Computed values

Compound	Space group	Theory	Density [g/cm³]	Energy above competing phases [meV/atom]	Cohesive energy [eV/atom]	States at Fermi level [per eV per atom]
NpNiIr	Imma	DFT (r2SCAN)	16.29	-22	5.96	1.18